First-principles data

CO₅Zn₃ [P6₃/mmc, #194] by r²SCAN+rVV10 → density 4.66 g/cm³, energy above competing phases 238 meV/atom, cohesive energy 4.40 eV/atom
CoGeS4 [P1] by r²SCAN+rVV10 → density 3.88 g/cm³, energy above competing phases 45 meV/atom, cohesive energy 3.97 eV/atom, states at Fermi level 0.14 per eV per atom
B₄Be₂₃Fe₄ [R-3m, #166] by r²SCAN → density 3.36 g/cm³, energy above competing phases 32 meV/atom, cohesive energy 4.30 eV/atom, states at Fermi level 0.19 per eV per atom
Fe₂NbSb [P3m1, #156] by r²SCAN+rVV10 → density 8.53 g/cm³, energy above competing phases 58 meV/atom, cohesive energy 5.00 eV/atom, states at Fermi level 0.18 per eV per atom
LiTi2O4 [Imma] by r²SCAN+U → density 3.68 g/cm³, energy above competing phases 0 meV/atom
Hf₃N₅Ti [Cmcm, #63] by r²SCAN → density 10.64 g/cm³, energy above competing phases 28 meV/atom, cohesive energy 7.16 eV/atom, states at Fermi level 0.25 per eV per atom
Hf₂NiO₅ [C2/m, #12] by r²SCAN+U → density 8.66 g/cm³, energy above competing phases 65 meV/atom
U3Si [Immm], no spin by r²SCAN → density 16.49 g/cm³, cohesive energy 5.43 eV/atom, states at Fermi level 2.272 per eV per atom [measured: U3Si (I4/mcm): density = 15.6 g/cm³]
Ag₃Co₃Sb₄ [P3, #143] by r²SCAN+rVV10 → density 9.15 g/cm³, energy above competing phases 110 meV/atom, cohesive energy 3.54 eV/atom, states at Fermi level 0.45 per eV per atom
Mo2O5 [C2/c] by r²SCAN+rVV10 → density 5.65 g/cm³, cohesive energy 5.86 eV/atom, states at Fermi level 0.336 per eV per atom
O₅WZr [P-1, #2] by r²SCAN+rVV10 → density 6.83 g/cm³, energy above competing phases 120 meV/atom, cohesive energy 6.93 eV/atom
Ge₃O₅ [P1, #1] by r²SCAN → density 4.35 g/cm³, energy above competing phases 109 meV/atom, cohesive energy 4.83 eV/atom
CrFeLaMnN₄ [P1, #1] by r²SCAN → density 6.07 g/cm³, energy above competing phases 85 meV/atom, cohesive energy 5.09 eV/atom, states at Fermi level 0.13 per eV per atom
Mo₂O₅Zr [C2/m, #12] by r²SCAN → density 5.87 g/cm³, energy above competing phases 159 meV/atom, cohesive energy 6.33 eV/atom, states at Fermi level 0.23 per eV per atom
NaFe4Sb12 [P2/m] by r²SCAN → density 6.79 g/cm³, energy above competing phases 202 meV/atom, cohesive energy 2.81 eV/atom, states at Fermi level 0.49 per eV per atom
BIr₂Sc₂ [C2/m, #12] by r²SCAN → density 10.91 g/cm³, energy above competing phases 125 meV/atom, cohesive energy 6.60 eV/atom, states at Fermi level 0.45 per eV per atom
Cr₂GaN₂V [P-6m2, #187] by r²SCAN → density 6.64 g/cm³, energy above competing phases 71 meV/atom, cohesive energy 4.72 eV/atom, states at Fermi level 0.31 per eV per atom
Nb₂Se₄Sn [P-3m1, #164] by r²SCAN+rVV10 → density 6.65 g/cm³, energy above competing phases 75 meV/atom, cohesive energy 4.79 eV/atom, states at Fermi level 0.64 per eV per atom
GeY₇ [P2₁/c, #14] by r²SCAN → density 4.57 g/cm³, energy above competing phases 48 meV/atom, cohesive energy 4.35 eV/atom, states at Fermi level 0.73 per eV per atom
V3Fe3Sn4 [Cm] by r²SCAN → density 7.41 g/cm³, energy above competing phases 95 meV/atom, cohesive energy 4.11 eV/atom, states at Fermi level 0.49 per eV per atom
TiVZn6 [Fm-3m] by r²SCAN → density 7.13 g/cm³, energy above competing phases 8 meV/atom, cohesive energy 2.43 eV/atom, states at Fermi level 0.43 per eV per atom
BiO₄Pt [C2/m, #12] by r²SCAN+rVV10 → density 9.76 g/cm³, energy above competing phases 140 meV/atom, cohesive energy 4.21 eV/atom
Cu3ZrO4 [P-1] by r²SCAN → density 6.21 g/cm³, energy above competing phases 70 meV/atom, cohesive energy 5.31 eV/atom, states at Fermi level 0.11 per eV per atom
C₁₁F₆KNSi [Pm, #6] by r²SCAN+rVV10 → density 2.41 g/cm³, energy above competing phases 46 meV/atom, cohesive energy 6.32 eV/atom